- Al1 As3 Ga2 (Pm): PBEsol hole eff. mass (directional harmonic avg.) 0.124 m₀
- C2 Hf1 Si1 (R3m): r2SCAN (remark: doubtful) hole eff. mass (directional harmonic avg.) 1.289 m₀
- ordered Hf0.5Zr0.5GeO4 (I-4m2): PBE hole eff. mass (directional harmonic avg.) 2.463 m₀
- Cs3OI (P63/mmc): LDA (remark: doubtful) hole eff. mass (directional harmonic avg.) 1.886 m₀